Computed values

formula  case  functional  remark  relative energy of the upright or heaped isomer with respect to the flat-lying isomer [eV]
Mn_3/α-cristobalite SiO2(101), F coverage 4.9 per nm²  before reaction with the surface  rev-vdW-DF2  the same calculation in r2SCAN+rVV10 missed its lab check; the flat form isn't level  -0.90
Zn_5 on monolayer h-BN  before reaction with the surface  PBEsol  the same calculation in r2SCAN+rVV10 missed its lab check; a larger cell may hold a lower, longer shape  -0.55
4-atom Mg cluster on bare β-Mo2N(001)  before reaction with the surface  PBEsol  the same calculation in r2SCAN+rVV10 missed its lab check; a larger cell may hold a lower, longer shape; the heaped form may be barely stable, or a saddle  1.99
cluster of 6 Sb atoms on the bare ZrN(100) surface  before reaction with the surface  PBEsol  the same calculation in r2SCAN+rVV10 missed its lab check; the flat form isn't level  0.25
Fe_2 cluster on β-Si3N4(10-10) with 4.5 NH2 and 4.5 NH groups per nm²  before reaction with the surface  rev-vdW-DF2  the same calculation in r2SCAN+rVV10 missed its lab check; may include a change of the surface itself; an atom lies within the surface; the flat form isn't level  0.06
cluster of 4 Ti atoms on the bare RuAl(110) surface  before reaction with the surface  PBEsol  the same calculation in r2SCAN+rVV10 missed its lab check  3.23
6-atom Mo nanocluster on the clean surface of hexagonal La2O3, (0001) orientation  before reaction with the surface  rev-vdW-DF2  the same calculation in r2SCAN+rVV10 missed its lab check; the flat form isn't level  -0.60
Nb5/Cu(100)  before reaction with the surface  PBEsol  the same calculation in r2SCAN+rVV10 missed its lab check  0.20